Simulation summary

## CuHg2InS4 (I-42m, #121), temperature: 300
Boltzmann equation in r2SCAN results
remark: without scattering by electrons
r2SCAN direction-averaged lattice thermal conductivity κL at 300 K: 1.56 W/(m K)
minimum over directions of the lattice thermal conductivity κl at 300 K from r2SCAN Boltzmann transport: 0.94 W/(m K)
anisotropy factor κ_lat(max)/κ_lat(min) at T = 300 K from the BTE with the r2SCAN meta-GGA: 1.97

## H2Mg (P-31m, #162), temperature: 300
Boltzmann equation in r2SCAN results
r2SCAN direction-averaged lattice thermal conductivity κL at 300 K: 19.7 W/(m K)
minimum over directions of the lattice thermal conductivity κl at 300 K from r2SCAN Boltzmann transport: 19.65 W/(m K)
anisotropy factor κ_lat(max)/κ_lat(min) at T = 300 K from the BTE with the r2SCAN meta-GGA: 1.01
mean fractional phonon linewidth at T = 300 K from r²SCAN Boltzmann transport calculations: 1.10 %
proportion of κL due to wave-like phonon tunnelling at 300 K (Boltzmann equation, r2SCAN): 0.95 %

## BeS4Zn3 (I-42m, #121), temperature: 300
Boltzmann equation in r2SCAN results
r2SCAN direction-averaged lattice thermal conductivity κL at 300 K: 18.9 W/(m K)
minimum over directions of the lattice thermal conductivity κl at 300 K from r2SCAN Boltzmann transport: 18.53 W/(m K)
anisotropy factor κ_lat(max)/κ_lat(min) at T = 300 K from the BTE with the r2SCAN meta-GGA: 1.07
mean fractional phonon linewidth at T = 300 K from r²SCAN Boltzmann transport calculations: 0.75 %
proportion of κL due to wave-like phonon tunnelling at 300 K (Boltzmann equation, r2SCAN): 0.55 %

## MgNi3O6 (Cmmm), temperature: 300
Boltzmann equation in r2SCAN results
r2SCAN direction-averaged lattice thermal conductivity κL at 300 K: 33.9 W/(m K)
minimum over directions of the lattice thermal conductivity κl at 300 K from r2SCAN Boltzmann transport: 25.86 W/(m K)
anisotropy factor κ_lat(max)/κ_lat(min) at T = 300 K from the BTE with the r2SCAN meta-GGA: 1.58
mean fractional phonon linewidth at T = 300 K from r²SCAN Boltzmann transport calculations: 0.85 %
proportion of κL due to wave-like phonon tunnelling at 300 K (Boltzmann equation, r2SCAN): 1.04 %

## AlNiTa (F-43m, #216), temperature: 300
Boltzmann equation in r2SCAN results
r2SCAN direction-averaged lattice thermal conductivity κL at 300 K: 40.6 W/(m K)
minimum over directions of the lattice thermal conductivity κl at 300 K from r2SCAN Boltzmann transport: 40.60 W/(m K)
anisotropy factor κ_lat(max)/κ_lat(min) at T = 300 K from the BTE with the r2SCAN meta-GGA: 1.00
mean fractional phonon linewidth at T = 300 K from r²SCAN Boltzmann transport calculations: 0.82 %
proportion of κL due to wave-like phonon tunnelling at 300 K (Boltzmann equation, r2SCAN): 0.14 %

## Cs2GePb (I-42d, #122), temperature: 300
Boltzmann equation in r2SCAN results
r2SCAN direction-averaged lattice thermal conductivity κL at 300 K: 0.19 W/(m K)
minimum over directions of the lattice thermal conductivity κl at 300 K from r2SCAN Boltzmann transport: 0.18 W/(m K)
anisotropy factor κ_lat(max)/κ_lat(min) at T = 300 K from the BTE with the r2SCAN meta-GGA: 1.08
mean fractional phonon linewidth at T = 300 K from r²SCAN Boltzmann transport calculations: 6.82 %
proportion of κL due to wave-like phonon tunnelling at 300 K (Boltzmann equation, r2SCAN): 51.03 %

## huntite (C4CaMg3O12), temperature: 300
Boltzmann equation in r2SCAN results
r2SCAN direction-averaged lattice thermal conductivity κL at 300 K: 3.1 W/(m K)
minimum over directions of the lattice thermal conductivity κl at 300 K from r2SCAN Boltzmann transport: 3.10 W/(m K)
anisotropy factor κ_lat(max)/κ_lat(min) at T = 300 K from the BTE with the r2SCAN meta-GGA: 1.00
mean fractional phonon linewidth at T = 300 K from r²SCAN Boltzmann transport calculations: 2.60 %
proportion of κL due to wave-like phonon tunnelling at 300 K (Boltzmann equation, r2SCAN): 21.00 %

## LaTaO4 (P21/c), temperature: 300
Boltzmann equation in r2SCAN results
r2SCAN direction-averaged lattice thermal conductivity κL at 300 K: 1.5 W/(m K)
minimum over directions of the lattice thermal conductivity κl at 300 K from r2SCAN Boltzmann transport: 1.34 W/(m K)
anisotropy factor κ_lat(max)/κ_lat(min) at T = 300 K from the BTE with the r2SCAN meta-GGA: 1.27
mode-averaged phonon linewidth normalized by frequency at 300 K with the r2SCAN meta-GGA: 3.9 %
proportion of κL due to wave-like phonon tunnelling at 300 K (Boltzmann equation, r2SCAN): 43.83 %

## AlMgP3Si (Cm, #8), temperature: 300
Boltzmann equation in r2SCAN results
r2SCAN direction-averaged lattice thermal conductivity κL at 300 K: 35.7 W/(m K)
minimum over directions of the lattice thermal conductivity κl at 300 K from r2SCAN Boltzmann transport: 30.52 W/(m K)
anisotropy factor κ_lat(max)/κ_lat(min) at T = 300 K from the BTE with the r2SCAN meta-GGA: 1.40
mean fractional phonon linewidth at T = 300 K from r²SCAN Boltzmann transport calculations: 0.48 %
proportion of κL due to wave-like phonon tunnelling at 300 K (Boltzmann equation, r2SCAN): 0.23 %

## CsVO3 (Pbcm), temperature: 300
Boltzmann equation in r2SCAN results
r2SCAN direction-averaged lattice thermal conductivity κL at 300 K: 0.91 W/(m K)
minimum over directions of the lattice thermal conductivity κl at 300 K from r2SCAN Boltzmann transport: 0.44 W/(m K)
anisotropy factor κ_lat(max)/κ_lat(min) at T = 300 K from the BTE with the r2SCAN meta-GGA: 3.80
mean fractional phonon linewidth at T = 300 K from r²SCAN Boltzmann transport calculations: 7.78 %
proportion of κL due to wave-like phonon tunnelling at 300 K (Boltzmann equation, r2SCAN): 21.99 %

## cubic RuSe2, temperature: 300
Boltzmann equation in r2SCAN results
r2SCAN direction-averaged lattice thermal conductivity κL at 300 K: 22.3 W/(m K)
minimum over directions of the lattice thermal conductivity κl at 300 K from r2SCAN Boltzmann transport: 22.27 W/(m K)
anisotropy factor κ_lat(max)/κ_lat(min) at T = 300 K from the BTE with the r2SCAN meta-GGA: 1.00
mean fractional phonon linewidth at T = 300 K from r²SCAN Boltzmann transport calculations: 0.20 %
proportion of κL due to wave-like phonon tunnelling at 300 K (Boltzmann equation, r2SCAN): 1.00 %

## N2O5Ti4 (P-1, #2), temperature: 300
Boltzmann equation in r2SCAN results
r2SCAN direction-averaged lattice thermal conductivity κL at 300 K: 3.32 W/(m K)
minimum over directions of the lattice thermal conductivity κl at 300 K from r2SCAN Boltzmann transport: 2.90 W/(m K)
anisotropy factor κ_lat(max)/κ_lat(min) at T = 300 K from the BTE with the r2SCAN meta-GGA: 1.31
mode-averaged phonon linewidth normalized by frequency at 300 K with the r2SCAN meta-GGA: 5.3 %
proportion of κL due to wave-like phonon tunnelling at 300 K (Boltzmann equation, r2SCAN): 32.84 %

## BeGeP2 (I-42d, #122), temperature: 300
Boltzmann equation in r2SCAN results
r2SCAN direction-averaged lattice thermal conductivity κL at 300 K: 67.7 W/(m K)
minimum over directions of the lattice thermal conductivity κl at 300 K from r2SCAN Boltzmann transport: 66.47 W/(m K)
anisotropy factor κ_lat(max)/κ_lat(min) at T = 300 K from the BTE with the r2SCAN meta-GGA: 1.05
mean fractional phonon linewidth at T = 300 K from r²SCAN Boltzmann transport calculations: 0.21 %
proportion of κL due to wave-like phonon tunnelling at 300 K (Boltzmann equation, r2SCAN): 0.39 %

## Al2As4MgSi (Pmn2_1, #31), temperature: 300
Boltzmann equation in r2SCAN results
r2SCAN direction-averaged lattice thermal conductivity κL at 300 K: 28.3 W/(m K)
minimum over directions of the lattice thermal conductivity κl at 300 K from r2SCAN Boltzmann transport: 28.11 W/(m K)
anisotropy factor κ_lat(max)/κ_lat(min) at T = 300 K from the BTE with the r2SCAN meta-GGA: 1.01
mean fractional phonon linewidth at T = 300 K from r²SCAN Boltzmann transport calculations: 0.45 %
proportion of κL due to wave-like phonon tunnelling at 300 K (Boltzmann equation, r2SCAN): 0.30 %

## NaCl-type MgSe, temperature: 300
Boltzmann equation in r2SCAN results
r2SCAN direction-averaged lattice thermal conductivity κL at 300 K: 10.8 W/(m K)
minimum over directions of the lattice thermal conductivity κl at 300 K from r2SCAN Boltzmann transport: 10.78 W/(m K)
anisotropy factor κ_lat(max)/κ_lat(min) at T = 300 K from the BTE with the r2SCAN meta-GGA: 1.00
mean fractional phonon linewidth at T = 300 K from r²SCAN Boltzmann transport calculations: 3.21 %
proportion of κL due to wave-like phonon tunnelling at 300 K (Boltzmann equation, r2SCAN): 1.01 %

## Ca3CdO4 (Pm-3m), temperature: 300
Boltzmann equation in r2SCAN results
r2SCAN direction-averaged lattice thermal conductivity κL at 300 K: 12.4 W/(m K)
minimum over directions of the lattice thermal conductivity κl at 300 K from r2SCAN Boltzmann transport: 12.40 W/(m K)
anisotropy factor κ_lat(max)/κ_lat(min) at T = 300 K from the BTE with the r2SCAN meta-GGA: 1.00
mean fractional phonon linewidth at T = 300 K from r²SCAN Boltzmann transport calculations: 2.60 %
proportion of κL due to wave-like phonon tunnelling at 300 K (Boltzmann equation, r2SCAN): 4.00 %

## AsK3LiNa2P17 (P1, #1), temperature: 300
Boltzmann equation in r2SCAN results
r2SCAN direction-averaged lattice thermal conductivity κL at 300 K: 0.32 W/(m K)
minimum over directions of the lattice thermal conductivity κl at 300 K from r2SCAN Boltzmann transport: 0.31 W/(m K)
anisotropy factor κ_lat(max)/κ_lat(min) at T = 300 K from the BTE with the r2SCAN meta-GGA: 1.09
mean fractional phonon linewidth at T = 300 K from r²SCAN Boltzmann transport calculations: 6.69 %
proportion of κL due to wave-like phonon tunnelling at 300 K (Boltzmann equation, r2SCAN): 49.71 %

## AlGaN2 (I-42d, #122), temperature: 300
Boltzmann equation in r2SCAN results
r2SCAN direction-averaged lattice thermal conductivity κL at 300 K: 101.0 W/(m K)
minimum over directions of the lattice thermal conductivity κl at 300 K from r2SCAN Boltzmann transport: 98.31 W/(m K)
anisotropy factor κ_lat(max)/κ_lat(min) at T = 300 K from the BTE with the r2SCAN meta-GGA: 1.08
mean fractional phonon linewidth at T = 300 K from r²SCAN Boltzmann transport calculations: 0.31 %
proportion of κL due to wave-like phonon tunnelling at 300 K (Boltzmann equation, r2SCAN): 0.34 %

## Al3As4InSeZn (R3m, #160), temperature: 300
Boltzmann equation in r2SCAN results
r2SCAN direction-averaged lattice thermal conductivity κL at 300 K: 15.4 W/(m K)
minimum over directions of the lattice thermal conductivity κl at 300 K from r2SCAN Boltzmann transport: 8.29 W/(m K)
anisotropy factor κ_lat(max)/κ_lat(min) at T = 300 K from the BTE with the r2SCAN meta-GGA: 2.29
mean fractional phonon linewidth at T = 300 K from r²SCAN Boltzmann transport calculations: 0.74 %
proportion of κL due to wave-like phonon tunnelling at 300 K (Boltzmann equation, r2SCAN): 0.58 %

## GeOs2Si2 (Pbcn, #60), temperature: 300
Boltzmann equation in r2SCAN results
r2SCAN direction-averaged lattice thermal conductivity κL at 300 K: 5.16 W/(m K)
minimum over directions of the lattice thermal conductivity κl at 300 K from r2SCAN Boltzmann transport: 4.15 W/(m K)
anisotropy factor κ_lat(max)/κ_lat(min) at T = 300 K from the BTE with the r2SCAN meta-GGA: 1.52
mode-averaged phonon linewidth normalized by frequency at 300 K with the r2SCAN meta-GGA: 1.7 %
proportion of κL due to wave-like phonon tunnelling at 300 K (Boltzmann equation, r2SCAN): 8.00 %

## As10Be10Mn4Sr (C2/m, #12), temperature: 300
Boltzmann equation in r2SCAN results
remark: without scattering by spins
r2SCAN direction-averaged lattice thermal conductivity κL at 300 K: 1.93 W/(m K)
minimum over directions of the lattice thermal conductivity κl at 300 K from r2SCAN Boltzmann transport: 1.64 W/(m K)
anisotropy factor κ_lat(max)/κ_lat(min) at T = 300 K from the BTE with the r2SCAN meta-GGA: 1.32

## AlAsGe2Si2 (Imm2, #44), temperature: 300
Boltzmann equation in r2SCAN results
r2SCAN direction-averaged lattice thermal conductivity κL at 300 K: 69.0 W/(m K)
minimum over directions of the lattice thermal conductivity κl at 300 K from r2SCAN Boltzmann transport: 52.64 W/(m K)
anisotropy factor κ_lat(max)/κ_lat(min) at T = 300 K from the BTE with the r2SCAN meta-GGA: 1.59
mean fractional phonon linewidth at T = 300 K from r²SCAN Boltzmann transport calculations: 0.21 %
proportion of κL due to wave-like phonon tunnelling at 300 K (Boltzmann equation, r2SCAN): 0.99 %

## AlLuO6Te (P312, #149), temperature: 300
Boltzmann equation in r2SCAN results
r2SCAN direction-averaged lattice thermal conductivity κL at 300 K: 13.1 W/(m K)
minimum over directions of the lattice thermal conductivity κl at 300 K from r2SCAN Boltzmann transport: 11.48 W/(m K)
anisotropy factor κ_lat(max)/κ_lat(min) at T = 300 K from the BTE with the r2SCAN meta-GGA: 1.21
mean fractional phonon linewidth at T = 300 K from r²SCAN Boltzmann transport calculations: 0.81 %
proportion of κL due to wave-like phonon tunnelling at 300 K (Boltzmann equation, r2SCAN): 1.10 %

## SnTe (P2_13, #198), temperature: 300
Boltzmann equation in r2SCAN results
r2SCAN direction-averaged lattice thermal conductivity κL at 300 K: 0.42 W/(m K)
minimum over directions of the lattice thermal conductivity κl at 300 K from r2SCAN Boltzmann transport: 0.42 W/(m K)
anisotropy factor κ_lat(max)/κ_lat(min) at T = 300 K from the BTE with the r2SCAN meta-GGA: 1.00
mean fractional phonon linewidth at T = 300 K from r²SCAN Boltzmann transport calculations: 1.86 %
proportion of κL due to wave-like phonon tunnelling at 300 K (Boltzmann equation, r2SCAN): 30.35 %
expt.: SnTe (Fm-3m): thermal conductivity = 9.1 W/(m K) (300 K)

## Cs4O7Rb2Ti2 (P2_1/c, #14), temperature: 300
Boltzmann equation in r2SCAN results
r2SCAN direction-averaged lattice thermal conductivity κL at 300 K: 0.57 W/(m K)
minimum over directions of the lattice thermal conductivity κl at 300 K from r2SCAN Boltzmann transport: 0.54 W/(m K)
anisotropy factor κ_lat(max)/κ_lat(min) at T = 300 K from the BTE with the r2SCAN meta-GGA: 1.10
mean fractional phonon linewidth at T = 300 K from r²SCAN Boltzmann transport calculations: 7.36 %
proportion of κL due to wave-like phonon tunnelling at 300 K (Boltzmann equation, r2SCAN): 42.07 %

## MgMoN4W (R3m, #160), temperature: 300
Boltzmann equation in r2SCAN results
r2SCAN direction-averaged lattice thermal conductivity κL at 300 K: 74.6 W/(m K)
minimum over directions of the lattice thermal conductivity κl at 300 K from r2SCAN Boltzmann transport: 23.29 W/(m K)
anisotropy factor κ_lat(max)/κ_lat(min) at T = 300 K from the BTE with the r2SCAN meta-GGA: 4.30
mean fractional phonon linewidth at T = 300 K from r²SCAN Boltzmann transport calculations: 0.36 %
proportion of κL due to wave-like phonon tunnelling at 300 K (Boltzmann equation, r2SCAN): 0.11 %

## B2Cs3O6Sc (P2_1, #4), temperature: 300
Boltzmann equation in r2SCAN results
r2SCAN direction-averaged lattice thermal conductivity κL at 300 K: 0.56 W/(m K)
minimum over directions of the lattice thermal conductivity κl at 300 K from r2SCAN Boltzmann transport: 0.38 W/(m K)
anisotropy factor κ_lat(max)/κ_lat(min) at T = 300 K from the BTE with the r2SCAN meta-GGA: 1.70
mean fractional phonon linewidth at T = 300 K from r²SCAN Boltzmann transport calculations: 5.56 %
proportion of κL due to wave-like phonon tunnelling at 300 K (Boltzmann equation, r2SCAN): 36.47 %

## GdRu2Sb (Fm-3m, #225), temperature: 300
Boltzmann equation in r2SCAN results
remark: without scattering by electrons or spins
r2SCAN direction-averaged lattice thermal conductivity κL at 300 K: 8.8 W/(m K)
minimum over directions of the lattice thermal conductivity κl at 300 K from r2SCAN Boltzmann transport: 8.83 W/(m K)
anisotropy factor κ_lat(max)/κ_lat(min) at T = 300 K from the BTE with the r2SCAN meta-GGA: 1.00

## As3CsO16Zr4 (P-42m, #111), temperature: 300
Boltzmann equation in r2SCAN results
r2SCAN direction-averaged lattice thermal conductivity κL at 300 K: 1.52 W/(m K)
minimum over directions of the lattice thermal conductivity κl at 300 K from r2SCAN Boltzmann transport: 1.50 W/(m K)
anisotropy factor κ_lat(max)/κ_lat(min) at T = 300 K from the BTE with the r2SCAN meta-GGA: 1.03
mean fractional phonon linewidth at T = 300 K from r²SCAN Boltzmann transport calculations: 2.06 %
proportion of κL due to wave-like phonon tunnelling at 300 K (Boltzmann equation, r2SCAN): 11.20 %

## As3Sc7Se6 (P4/mmm, #123), temperature: 300
Boltzmann equation in r2SCAN results
remark: without scattering by electrons
r2SCAN direction-averaged lattice thermal conductivity κL at 300 K: 6.68 W/(m K)
minimum over directions of the lattice thermal conductivity κl at 300 K from r2SCAN Boltzmann transport: 5.74 W/(m K)
anisotropy factor κ_lat(max)/κ_lat(min) at T = 300 K from the BTE with the r2SCAN meta-GGA: 1.49

## GaAlGeSiAs2 (P3m1), temperature: 300
Boltzmann equation in r2SCAN results
r2SCAN direction-averaged lattice thermal conductivity κL at 300 K: 47.5 W/(m K)
minimum over directions of the lattice thermal conductivity κl at 300 K from r2SCAN Boltzmann transport: 37.49 W/(m K)
anisotropy factor κ_lat(max)/κ_lat(min) at T = 300 K from the BTE with the r2SCAN meta-GGA: 1.40
mean fractional phonon linewidth at T = 300 K from r²SCAN Boltzmann transport calculations: 0.30 %
proportion of κL due to wave-like phonon tunnelling at 300 K (Boltzmann equation, r2SCAN): 0.25 %

## Be15O16Zn (P-4m2, #115), temperature: 300
Boltzmann equation in r2SCAN results
r2SCAN direction-averaged lattice thermal conductivity κL at 300 K: 121.2 W/(m K)
mean fractional phonon linewidth at T = 300 K from r²SCAN Boltzmann transport calculations: 0.27 %
proportion of κL due to wave-like phonon tunnelling at 300 K (Boltzmann equation, r2SCAN): 0.78 %